{"formula": "carbon (C)", "sg": "Fd-3m, No. 227", "case": "Mg_C–V_C pair, N↑ − N↓ equivalent to 1 μB at q = +1 and 0 μB at q = 0", "xc": "r2SCAN meta-GGA", "remark": "the spin is unsure; may be a broken-symmetry spin state; such values missed their lab check", "reorganization energy in charge state +1, from the optimized geometry of charge state 0 [eV]": 0.08, "Huang–Rhys factor in charge state +1, starting from the geometry of charge state 0": 0.90, "ħω_eff, charge state q = +1, along the +1/0 configuration coordinate [meV]": 91, "reorganization energy in charge state 0, from the optimized geometry of charge state +1 [eV]": 0.09, "Huang–Rhys factor in charge state 0, starting from the geometry of charge state +1": 0.93, "ħω_eff, charge state q = 0, along the +1/0 configuration coordinate [meV]": 96}
{"formula": "gallium mononitride (GaN)", "case": "Ge_Ga–Mn_Ga pair, N↑ − N↓ equivalent to 4 μB at q = +1 and 5 μB at q = 0", "xc": "DD-r2SCAN", "remark": "such values missed their lab check", "reorganization energy in charge state +1, from the optimized geometry of charge state 0 [eV]": 0.63, "Huang–Rhys factor in charge state +1, starting from the geometry of charge state 0": 11, "ħω_eff, charge state q = +1, along the +1/0 configuration coordinate [meV]": 54, "reorganization energy in charge state 0, from the optimized geometry of charge state +1 [eV]": 0.73, "Huang–Rhys factor in charge state 0, starting from the geometry of charge state +1": 13, "ħω_eff, charge state q = 0, along the +1/0 configuration coordinate [meV]": 53}